Computed values

r2SCAN+rVV10 predicts that the (010) surface plane of P$_2$Th (P2$_1$/m) has a surface formation energy of 1.08 J m-2.